* Gd2BaCl8 (C2/m): r2SCAN+rVV10 electron density of states mass 48 m_e, effective density of conduction states at 300 K 8.3e+21 per cm³, distance to the next conduction band of its spin 0.00 eV, distance to the conduction bottom of the other spin 0.80 eV, hole mass 2.9 m_e, hole density of states mass 4.3 m_e